At the RPBE//rev-vdW-DF2 level, CH₃OH(ads) → CH₂OH(ads) + H(ads) on RuAl(110) with mixed Al/Ru termination (remark: not checked against measurements) shows a ΔE of reaction with adsorbates at infinite separation of 0.10 eV.
According to HSE06-D3(BJ)//r²SCAN+rVV10, the etch step (*Ge)3GeBr + H2O(g) + H2O(g) → (*Ge)3Ge(OH) + HBr(g) + H2O(g) (H2O replacing Br, with a second H2O as the proton's relay) on Ge(111) terminated with one Br per outermost Ge atom (periodic surface cell, 1.25 nm² in area) (remark: r2SCAN+rVV10 missed its lab check on barriers; a higher saddle may lie on the way) has an intrinsic activation energy (relative to the adsorbed reactant) of 1.39 eV, a transition state energy with respect to the separated reactants of 0.91 eV and a transition-state energy relative to the adsorbed products of 0.85 eV.